Formula & Space group & Method & Result \\
\hline
Al3NPAs & P3m1 & PET-OMAD-S (machine-learned potential) & shear modulus (Hill average) 36.39 GPa; Young's modulus (Hill average) 96.50 GPa; elastic constant C11 129.6 GPa; elastic constant C12 69.58 GPa; elastic constant C13 60.45 GPa; elastic constant C33 201.8 GPa \\
BaPdNiGa & R3m & MACE-MPA-0 (machine-learned potential) & shear modulus (Hill average) 19.67 GPa; Young's modulus (Hill average) 52.18 GPa; elastic constant C11 99.50 GPa; elastic constant C12 51.06 GPa; elastic constant C13 20.45 GPa; elastic constant C33 78.92 GPa \\
La3YP4 & Pm-3m & DFT (PBEsol) & shear modulus (Hill average) 48.84 GPa; Young's modulus (Hill average) 121.8 GPa; highest zone-centre vibration of the computed cell 244.0 cm⁻¹; energy of mixing from LaP and YP in the Fm-3m structure 33.85 meV/atom; Poisson's ratio (Hill average) 0.246; longitudinal speed of sound in a polycrystal 5.329 km/s \\
tetragonal W$_{2}$IrPt & P4/mmm & PET-MAD-S 1.6 (machine-learned potential) & shear modulus (Hill average) 161.5 GPa; Young's modulus (Hill average) 408.0 GPa; elastic constant C11 436.5 GPa; elastic constant C12 271.0 GPa; elastic constant C13 160.8 GPa; elastic constant C33 525.5 GPa \\
tetragonal NiIn$_{2}$ & P4/mmm & SevenNet-0 (machine-learned potential) & shear modulus (Hill average) 19.11 GPa; Young's modulus (Hill average) 53.46 GPa; elastic constant C11 116.4 GPa; elastic constant C12 58.30 GPa; elastic constant C13 76.81 GPa; elastic constant C33 149.6 GPa \\
tetragonal NiPtAu$_{8}$ & P4/m & MACE-MPA-0 (machine-learned potential) & shear modulus (Hill average) 28.27 GPa; Young's modulus (Hill average) 79.78 GPa; highest zone-centre vibration of the computed cell 143.8 cm⁻¹; energy of mixing from PtAu4 and NiAu4 in the I4/m structure 0.317 meV/atom; Poisson's ratio (Hill average) 0.411; longitudinal speed of sound in a polycrystal 3.241 km/s \\
Sc2TeSe & P-6m2 & PET-OMAD-S (machine-learned potential) & shear modulus (Hill average) 39.67 GPa; Young's modulus (Hill average) 101.4 GPa; elastic constant C11 111.0 GPa; elastic constant C12 35.32 GPa; elastic constant C13 73.99 GPa; elastic constant C33 122.1 GPa \\
monoclinic Ba$_{3}$Mg$_{3}$Pd$_{3}$Zn$_{2}$Cd & Cm & MACE-MPA-0 (machine-learned potential) & shear modulus (Hill average) 14.62 GPa; Young's modulus (Hill average) 37.88 GPa; highest zone-centre vibration of the computed cell 256.9 cm⁻¹; energy of mixing from BaMgPdZn and BaMgPdCd in the R3m structure 1.332 meV/atom; Poisson's ratio (Hill average) 0.296; longitudinal speed of sound in a polycrystal 3.115 km/s \\